First-principles data

tetragonal Pb2MnTiO6 (I4mm) was studied in r2SCAN meta-GGA, where its G-modulus equals 60 GPa and its Young's modulus equals 151 GPa. LiNiMn2F7 (P-1) was studied in r²SCAN+U, where its largest site-resolved magnetic moment equals 4.22 μB, its magnetisation μ_0M equals 0.71 T and its energy gain of the FM state over the most stable alternative spin configuration equals -18 meV per magnetic atom. KSrCd4 (Imm2) was studied in r2SCAN meta-GGA, where its theoretical density equals 5.35 g/cm^3, its signed distance to the hull of all other phases (positive above) equals 20 meV per atom, its cohesive energy equals 1.37 eV/atom and its total density of states (TDOS) at E_F equals 0.67 per eV per atom. Within r2SCAN meta-GGA, tetragonal ZrO2 (P4/n) is found to have a magnetic moment per atom of 0.00 μ_B/atom.